Relaxed structures from a DFT study of P on Si's site near the interface of Si4O5N2 on Si(001)

They can include metastable forms and reference structures, such as a clean host or a free molecule. Learned potentials proposed many of the starting structures, and made any amorphous part.

A periodic cell (H12N44O108PSi307, charge -1), relaxed in HSE06:
472
Lattice="11.5491 11.5491 0 -11.5491 11.5491 0 -0.5436 -0.5228 28.8671" pbc="T T T"
O -0.612 7.192 0.154
O -0.625 18.826 0.17
O -11.172 11.332 0.343
Si 2.034 3.374 0.374
O -8.259 11.298 0.35
O 3.306 11.343 0.361
O 0.403 11.382 0.358
Si -1.937 3.825 0.484
O 4.998 6.048 0.607
Si -6.617 11.244 0.636
Si 4.951 11.271 0.641
Si -1.239 11.407 0.559
Si 10.286 11.477 0.564
Si -2.252 15.363 0.573
O 5.162 17.59 0.641
Si -6.971 7.544 0.697
Si 4.543 7.597 0.687
Si 2.275 15.152 0.673
Si -6.492 14.82 0.766
Si 5.301 14.881 0.844
O 1.692 4.812 1.004
Si -2.042 7.361 1.021
Si -2.067 19.011 1.009
Si 2.264 7.814 1.109
Si -9.719 11.333 1.148
Si 2.279 19.151 1.052
Si 1.858 11.439 1.167
Si -1.987 13.336 1.847
O -6.005 8.086 1.888
O 5.56 8.077 1.865
Si 9.54 13.416 1.855
Si -1.975 9.529 1.966
Si 9.546 9.597 1.981
Si -6.202 16.773 2.017
Si 1.812 17.094 2.049
Si -6.089 13.03 2.115
Si 5.518 13.03 2.143
Si 5.49 16.814 2.092
Si 1.792 1.84 2.175
Si -2.206 5.414 2.231
Si 1.697 5.867 2.245
Si -2.191 17.065 2.216
Si -6.014 9.678 2.316
Si 5.545 9.673 2.307
Si 1.864 13.453 2.259
Si 1.812 20.973 2.418
Si 1.82 9.584 2.496
Si 7.6 13.236 3.298
Si -3.988 13.286 3.262
Si -0.209 1.889 3.41
Si -3.921 9.65 3.399
Si 7.618 9.654 3.417
Si -0.185 13.439 3.427
Si -4.215 17.142 3.377
Si -0.16 17.119 3.426
Si -4.152 5.641 3.455
Si -0.259 5.648 3.529
Si 3.653 17.131 3.537
Si -0.222 21.024 3.537
Si 3.618 5.614 3.58
Si -0.231 9.489 3.567
Si -7.891 13.314 3.587
Si 3.728 13.3 3.64
Si -7.863 9.589 3.765
Si 3.723 9.607 3.793
Si -4.069 7.63 4.744
Si 7.474 7.598 4.694
Si -4.072 15.213 4.729
Si 7.496 15.2 4.733
Si -3.98 11.495 4.813
Si -0.201 11.486 4.809
Si 11.353 11.483 4.788
Si -0.205 19.058 4.817
Si -0.173 3.729 4.873
Si 3.675 3.699 4.926
Si -0.237 7.558 4.899
Si 3.697 7.558 4.931
Si 7.552 11.477 4.862
Si -0.177 15.277 4.873
Si 3.708 15.252 4.937
Si 3.694 19.085 4.899
Si -7.935 11.496 5.038
Si 3.66 11.49 5.088
Si -2.161 19.083 6.129
Si -2.142 3.709 6.167
Si -5.921 7.582 6.215
Si -2.181 7.576 6.195
Si 1.721 7.56 6.223
Si 5.644 7.574 6.214
Si -5.913 11.449 6.208
Si -2.094 11.476 6.204
Si 9.466 11.454 6.2
Si -5.921 15.23 6.215
Si 1.746 15.247 6.244
Si 5.657 15.234 6.228
Si -2.151 15.268 6.16
Si 1.723 19.097 6.194
Si 1.733 3.698 6.255
Si 5.656 11.432 6.275
Si -9.898 11.454 6.258
Si 1.666 11.455 6.261
Si -2.13 9.521 7.54
Si 9.434 9.486 7.505
Si -2.14 17.191 7.541
Si 1.699 21.041 7.536
Si 1.713 1.793 7.623
Si -5.904 5.639 7.562
Si -2.138 5.639 7.551
Si 1.74 5.642 7.594
Si -5.956 9.514 7.56
Si 1.703 9.502 7.556
Si 5.607 9.489 7.588
Si -5.933 13.328 7.594
Si 1.718 13.346 7.621
Si 5.626 13.336 7.616
Si -2.112 13.368 7.578
Si 9.445 13.354 7.578
Si -5.913 17.182 7.558
Si 1.741 17.191 7.583
Si -0.203 5.645 8.933
Si 3.692 5.643 8.926
Si -7.917 9.515 8.877
Si -4.036 9.521 8.923
Si -0.203 9.509 8.913
Si 3.638 9.503 8.892
Si 7.539 9.502 8.919
Si -7.878 13.312 8.923
Si -4.027 13.324 8.948
Si 3.674 13.315 8.929
Si -4.024 17.189 8.949
Si -0.202 17.191 8.923
Si 3.695 17.192 8.919
Si -0.203 21.043 8.899
Si -0.196 1.79 8.964
Si -4.021 5.642 8.957
Si -0.195 13.344 8.959
Si 7.536 13.322 8.957
Si -0.184 -0.154 10.31
Si -4.03 3.695 10.283
Si -0.179 3.708 10.297
Si 3.679 3.685 10.263
Si -7.894 7.609 10.25
Si -4.026 7.6 10.277
Si -0.181 7.603 10.272
Si 3.648 7.604 10.266
Si 7.526 7.591 10.279
Si -7.901 11.395 10.29
Si -4.038 11.411 10.332
Si -0.181 11.406 10.318
Si 3.656 11.393 10.292
Si 7.523 11.4 10.327
Si -4.034 15.244 10.277
Si 3.679 15.238 10.264
Si -0.179 15.258 10.293
Si -0.18 19.146 10.267
Si -2.115 3.656 11.618
Si 1.766 3.667 11.635
Si -2.094 7.621 11.623
Si -5.972 7.67 11.604
Si 5.578 7.671 11.607
Si -5.956 15.243 11.626
Si -2.116 15.202 11.612
Si 1.766 15.216 11.633
Si 5.594 15.241 11.627
Si 1.742 19.115 11.644
Si -2.091 19.163 11.622
Si 1.736 7.567 11.658
Si -9.797 11.388 11.685
Si -5.995 11.401 11.666
Si -2.1 11.407 11.684
Si 1.759 11.388 11.688
Si 5.564 11.396 11.665
Si 9.452 11.402 11.685
Si -2.069 5.628 12.834
Si -6.012 5.703 12.836
Si 5.534 5.704 12.837
Si -2.069 17.171 12.833
Si 1.751 5.595 12.961
Si -5.988 13.319 13.015
Si 5.562 13.316 13.014
Si 1.754 17.146 12.953
Si -2.108 1.771 13.051
Si 1.741 1.764 13.055
Si -9.751 9.465 13.068
Si -5.936 9.53 13.106
Si -2.104 9.504 13.071
Si 1.796 9.47 13.08
Si 5.612 9.529 13.11
Si 9.443 9.497 13.07
Si -2.107 13.321 13.052
Si 1.744 13.313 13.056
Si -4.035 5.782 14.028
Si -4.037 17.33 14.024
Si -0.218 5.446 14.242
Si -0.213 16.991 14.236
Si 3.696 5.679 14.299
Si 3.695 17.224 14.293
Si -0.189 1.715 14.432
Si -0.158 9.427 14.397
Si -4.069 13.28 14.374
Si -0.185 13.262 14.433
Si 7.479 13.28 14.373
Si -7.878 13.368 14.426
Si 3.672 13.364 14.43
Si -0.154 20.964 14.385
Si -7.841 9.457 14.512
Si 3.709 9.46 14.522
Si -3.995 9.628 14.507
Si 7.552 9.624 14.511
Si -4.222 3.868 15.272
Si -4.221 15.417 15.269
Si -0.125 7.368 15.522
Si -0.125 18.909 15.52
Si -4.016 7.547 15.577
Si 7.531 7.541 15.579
Si 3.607 3.814 15.732
Si 3.606 15.361 15.731
Si -0.274 3.62 15.822
Si -11.739 11.31 15.786
Si -0.191 11.321 15.807
Si -7.817 11.449 15.794
Si 3.727 11.45 15.808
Si -0.264 15.167 15.818
Si -7.806 7.468 15.855
Si 3.743 7.47 15.865
Si -3.925 11.536 16.045
Si 7.612 11.538 16.045
Si -2.49 3.862 16.739
Si -2.48 15.407 16.728
Si -2.063 7.08 16.767
Si -5.927 15.992 16.782
Si 5.617 15.998 16.778
Si -2.063 18.614 16.763
Si -5.762 6.798 16.936
Si 5.788 6.791 16.943
Si 1.692 6.878 16.91
Si 1.697 18.411 16.899
Si 1.696 4.376 17.041
Si -9.806 11.745 16.988
Si 1.742 11.736 17.016
H -9.829 13.244 16.979
H 1.723 13.236 17.016
Si 1.702 15.913 17.05
Si -5.971 11.503 17.285
Si 5.568 11.51 17.303
N -2.262 5.428 17.406
Si 9.672 11.492 17.448
N -2.256 16.965 17.412
Si -1.872 11.509 17.48
O -3.247 14.292 17.738
O -3.26 2.755 17.759
O 1.388 7.836 18.218
O -6.178 10.111 18.19
O 5.356 10.115 18.202
O 1.4 19.363 18.209
O -5.5 15.49 18.322
O 6.029 15.496 18.321
N -1.784 7.632 18.404
O -2.078 10.224 18.449
O 9.452 10.215 18.424
N -5.9 12.894 18.388
N 5.633 12.894 18.415
N -1.79 19.171 18.396
O -1.305 1.081 18.512
O 1.978 3.711 18.523
O -5.254 6.976 18.492
O 6.301 6.959 18.499
O 1.978 15.254 18.538
O -1.316 12.65 18.555
Si -4.643 14.135 18.573
Si 6.887 14.145 18.585
Si -1.851 6.008 18.94
Si -1.849 17.552 18.946
Si -9.699 11.494 19.316
O -0.42 5.447 19.45
Si -2.158 8.933 19.418
Si 1.841 11.491 19.352
Si -2.169 20.477 19.396
O -8.116 8.662 19.547
Si -7.111 9.94 19.532
Si 4.426 9.939 19.545
O -0.418 17 19.466
O 3.421 8.663 19.556
N -7.984 11.442 19.573
N 3.555 11.441 19.602
Si 1.815 8.365 19.676
Si -7.007 12.868 19.746
Si 1.828 19.912 19.657
Si 4.529 12.866 19.783
N 1.049 1.482 19.913
Si -4.407 7.062 19.875
N 1.045 13.033 19.942
Si -4.403 18.602 19.883
Si -0.674 1.296 20.009
Si 1.921 3.034 19.998
N -3.743 8.662 20.014
N 7.801 8.659 20.007
N -10.352 9.98 19.989
N 1.195 9.981 20.046
Si 1.92 14.586 20.019
N -3.065 5.924 20.116
Si -0.677 12.853 20.052
O -4.128 13.838 20.068
O 7.382 13.857 20.087
N -3.053 17.472 20.133
N -8.064 14.065 20.53
N 3.475 14.063 20.567
O 1.363 7.093 20.663
O -1.164 9.021 20.749
O 1.369 18.653 20.662
O -1.164 20.565 20.715
O -1.428 2.467 20.838
Si 0.446 5.698 20.805
O -6.13 9.71 20.794
O 5.412 9.699 20.801
O -3.978 11.234 20.829
O 7.55 11.238 20.802
Si 0.451 17.259 20.815
O 1.32 4.285 20.944
H -5.409 6.835 20.92
H 6.146 6.828 20.93
O -0.914 11.526 20.931
O 10.65 11.525 20.907
O -1.393 14.018 20.927
O 1.329 15.848 20.958
Si -4.53 9.733 21.074
Si 7.014 9.734 21.063
Si -0.072 21.71 21.135
Si -0.079 10.173 21.19
Si -4.497 12.728 21.21
Si 7.029 12.724 21.213
N -6.177 12.7 21.286
N 5.353 12.693 21.328
Si -2.532 5.643 21.721
Si -2.518 17.197 21.741
N -0.8 5.879 22.012
H -8.658 12.063 22.029
Si -7.663 13.138 22.021
N -0.782 17.433 22.039
H 2.887 12.055 22.081
Si 3.869 13.141 22.068
Si -2.308 2.648 22.211
O -2.903 4.143 22.191
O -2.887 15.702 22.229
Si -2.293 14.207 22.287
O -3.577 13.218 22.442
O 7.968 13.206 22.43
O -3.458 6.682 22.548
O -4.241 9.25 22.603
O 7.315 9.259 22.593
O -10.939 10.255 22.608
O -3.452 18.236 22.562
O 0.573 10.33 22.678
Si -4.317 7.8 23.326
Si 7.233 7.813 23.323
O -5.901 7.414 23.381
O 5.648 7.429 23.383
O -1.37 2.372 23.475
O -7.546 13.531 23.592
O 3.955 13.566 23.638
O -1.401 13.957 23.601
H 1.124 4.629 23.747
Si -0.59 6.17 23.702
H 1.313 16.335 23.72
Si -0.579 17.713 23.737
O -0.75 7.747 24.069
Si -10.48 10.806 24.088
O -0.757 19.294 24.095
Si 1.028 10.848 24.18
H -4.469 4.365 24.329
N 0.86 5.458 24.264
O -8.975 11.404 24.292
N 0.861 16.998 24.333
O -1.905 5.533 24.427
O -8.299 8.056 24.355
O 3.241 8.064 24.371
O 2.525 11.471 24.395
H -4.467 15.941 24.36
O 0.096 0.473 24.466
O -1.901 17.087 24.457
O 0.055 12.056 24.616
Si -6.818 7.489 24.712
Si 4.733 7.521 24.715
Si -0.944 1.633 24.838
Si -7.919 12.517 24.847
N -3.705 7.735 24.925
Si 3.607 12.575 24.926
N -3.704 19.312 24.922
Si -1.045 13.176 24.97
N -4.43 4.951 25.149
N 0.895 9.441 25.149
N 0.913 20.995 25.109
N -4.424 16.515 25.189
Si -3.154 6.07 25.312
Si -3.153 17.651 25.323
O -6.923 6.006 25.388
O 4.639 6.049 25.415
Si -0.627 8.707 25.378
O -6.6 11.757 25.394
O 4.943 11.809 25.423
Si -0.619 20.297 25.369
O -1.739 9.863 25.526
O 9.827 9.915 25.503
Si 2.2 8.436 25.577
Si -9.331 8.46 25.559
O -2.309 12.427 25.645
O -0.203 2.808 25.68
O 9.379 12.494 25.655
N -6.154 8.596 25.85
N 5.4 8.653 25.828
Si 1.336 5.469 25.926
Si 7.086 8.863 26.038
N 7.319 10.587 26.042
O -8.481 13.449 26.029
O -0.496 14.276 26.008
Si 1.37 17.064 25.987
Si -4.471 8.807 26.059
N -4.259 10.53 26.066
O 3.09 13.503 26.142
Si -5.781 5.133 26.176
O 1.797 6.997 26.215
Si -5.794 16.695 26.197
O 1.84 18.589 26.239
O 2.497 4.412 26.282
Si -2.63 10.983 26.305
Si 8.957 11.052 26.291
O 2.513 15.998 26.413
O -0.63 7.802 26.712
O -8.578 9.343 26.668
O 2.958 9.308 26.694
Si -5.616 11.442 26.665
Si 5.952 11.479 26.673
O -0.616 19.441 26.733
N -6.448 15.214 26.779
N 5.17 15.211 26.815
N -2.666 6.107 26.935
Si -8.142 14.783 26.91
N -2.66 17.724 26.944
N -0.019 5.107 26.952
Si 3.477 14.832 27.031
N 0.01 16.776 27.016
P -0.649 3.49 27.113
Si -7.085 9.081 27.196
Si 4.472 9.103 27.191
O -5.103 12.835 27.311
O 6.494 12.847 27.33
O -5.227 6.023 27.424
Si -1.072 6.401 27.422
Si -0.377 15.133 27.37
Si -1.068 18.047 27.436
O 7.462 8.385 27.548
O -5.226 17.551 27.467
O -4.053 8.347 27.561
N -6.459 10.527 27.894
N 5.096 10.55 27.89
O -2.32 11.004 27.896
O 9.224 11.053 27.887
Si -5.511 14.287 27.945
Si 6.238 14.342 27.95
O 0.496 2.693 27.955
Si -3.883 6.761 27.96
Si -3.902 18.356 27.954
O 4.427 7.895 28.244
O -7.159 7.888 28.262
O 0.761 14.416 28.251
O -1.679 15.078 28.295
O -3.867 3.394 28.351
O -4.158 14.94 28.538
H 1.139 7.436 28.631
N -8.46 14.401 28.582
H 1.216 18.861 28.563
N 3.274 14.547 28.747
